Simulation summary

AlN(10-10):NH2,H (NH2 on each top Al, H on each top N), recoil ejection of H from the surface, one trajectory with 5.518 eV imparted along the outward normal to the topmost atom, H, held to the surface by 1 H-N bond, 0.93 nm² surface cell at 0 K by r²SCAN molecular dynamics → peak restoring force on H 5.17 eV/Å, outward z-displacement of H at max. force 0.53 Å, ejection angle from the surface normal as the H clears the surface 41 °, lateral kinetic energy of the H atom as it clears the surface 0.17 eV, instantaneous kinetic energy of the substrate atoms as the H breaks clear 0.15 eV, maximum atomic displacement in the slab as the H atom clears the surface 0.35 Å